Calculated properties

According to r2SCAN+rVV10, C$_{19}$H$_{30}$I$_2$N$_5$Rh [P1] has an electron effective mass of 18.00 m_0.

At the r2SCAN+U level, CrScO$_3$ [P2$_1$3] shows an electron effective mass of 7.20 m_0.

At the r2SCAN+rVV10 level, MgBaGeS$_4$ [P2$_1$/m] shows an electron effective mass of 0.82 m_0.

According to r2SCAN+U, MoTaZn$_2$O$_6$ [P2$_1$/m] has an electron effective mass of 1.20 m_0.